Simulation summary

Task: estimate the DFT-PBEsol result for CaCl2 (Fm-3m, No. 225).
Answer: mean electronic relative permittivity 3.221, long-wavelength refractive index (mean over directions) 1.795 and birefringence (extraordinary less ordinary index) 0.000
In the lab, CaCl2 (hydrophilite, Pnnm) shows a refractive index of 1.605 (at 589 nm).

Q: What does DFT-PBE give for Zr2SnGeSi2N8 (Pm, No. 6)?
A: The mean distance from Sn to its 4 nearest neighbours is 2.021 Å and the mean distance from Zr to its 4 nearest neighbours is 2.071 Å.